First-principles data

| Formula | Case | Functional | Remark | Result |
|---|---|---|---|---|
| the reaction CHC(C)O* + O* → CC(C)O* + OH* on Mo(111) | - | RPBE//rev-vdW-DF2 | not checked against measurements | reaction energy (each species adsorbed separately) 0.86 eV |
| clean (0001) surface of ruthenium | reaction NMe3 → C3H8N* + H* (by C-H scission; NMe3 = trimethylamine), 1.01 nm² cell | rev-vdW-DF2//r2SCAN+rVV10 | not checked against measurements | reaction energy (from the separated reactants to the adsorbed products, with the surface annealed) -1.65 eV |